First-principles data

DFT (r2SCAN) run on reduced-density amorphous InGaZnO4 (ρ = 5.53 g cm⁻³), In atom (bonded to 6 O; 2.71 Å from the defect) at interstitial H (charge -1; as a hydroxyl; nearest metals Ga at 2.2 Å, Zn at 2.4 Å, In at 2.7 Å, Ga at 2.8 Å and Zn at 2.9 Å) (remark: not checked against measurements; a learned potential made the glass; metals trap two of the electrons, and in HSE06 such forms are almost never as stable as charge +1; includes a lasting rearrangement of the glass; without the cell's charged background, about 0.2 eV higher per unit of positive charge; with the core hole its sign may differ) finished: initial-state In 1s core-level binding energy shift relative to the In average in the defect-free film = 0.57 eV, initial-state In 1s core-level binding energy shift relative to the same atom in the defect-free structure = 0.24 eV